formula  space group  case  functional  remark  result
ErAgTe2  P-421m  (001) surface, 9.4 Å film  GGA-PBEsol  -  spin polarisation near the Fermi level -69.86 %; largest spin moment on one atom 2.595 μB
MnNi2Zn (110) surface  Fm-3m  4.0 Å film  r2SCAN meta-GGA  doubtful  spin polarisation near the Fermi level -15.52 %
RhPtNi2 (100) surface  I-4m2  3.6 Å film  GGA-PBEsol  doubtful  spin polarisation near the Fermi level -33.40 %
Ba4Fe3PbO12  Im-3m  Ca substituting for Ba, 1 in 8  GGA-PBEsol  doubtful  spin polarisation near the Fermi level -41.68 %
MoCoSi  F-43m  -  GGA-PBEsol  -  spin polarisation near the Fermi level 17.94 %; largest spin moment on one atom 0.332 μB
La2FeZnC  P4/mmm  Ni substituting for Zn (NiZn), 1 in 6  HISS  -  spin polarisation near the Fermi level 11.37 %; largest spin moment on one atom 2.837 μB
Cr3GaC  Cmcm  -  GGA-PBEsol  -  spin polarisation near the Fermi level 5.22 %; shear modulus (Hill average) 105.5 GPa; Young's modulus (Hill average) 267.7 GPa; largest spin moment on one atom 0.402 μB; Poisson's ratio (Hill average) 0.269; longitudinal speed of sound in a polycrystal 6.772 km/s
GdCd3 (10-10) surface  P6_3/mmc  11.4 Å film  HSEsol  -  spin polarisation near the Fermi level 3.59 %; largest spin moment on one atom 7.340 μB
VRu  -  (110) surface slab, about 13 Å thick, with Cu for the outermost Ru  r2SCAN meta-GGA  -  spin polarisation near the Fermi level 58.98 %; largest spin moment on one atom 2.068 μB
WFePt2 (110) surface  P4/mmm  3.8 Å film  GGA-PBEsol  doubtful  spin polarisation near the Fermi level -27.42 %
CrAl8 (001) surface  I4/mmm  7.8 Å film  DFT-LDA  doubtful  spin polarisation near the Fermi level -4.78 %
Cr2Hf2C3  R3m  Sc substituting for Hf (ScHf) (3-fold site), 25% Sc  GGA-PBEsol  doubtful: the result may have an error that comes from the set-up or the analysis  spin polarisation near the Fermi level -22.81 %; net spin moment of the cell 0.691 μB
Zr3Ti2Zn  -  (110) surface slab, about 9 Å thick, with Hf for the outermost Ti  GGA-PBEsol  -  spin polarisation near the Fermi level -5.87 %; largest spin moment on one atom 0.156 μB
Co3Cu  P-6m2  Al substituting for Co (AlCo) (site 2 of 4), 16.7% Al  MS-B86bl  doubtful  spin polarisation near the Fermi level -36.75 %; net spin moment of the cell 7.61 μB
VWTaC3  P3m1  Cr substituting for V, 1 in 4  HSE06 hybrid DFT  -  spin polarisation near the Fermi level 15.32 %; largest spin moment on one atom 2.545 μB
TaCo4Al3  I4/mmm  Zn substituting for Al (ZnAl) (site 2 of 2), 1 in 12  r2SCAN meta-GGA  doubtful  spin polarisation near the Fermi level 29.08 %; net spin moment of the cell 9.292 μB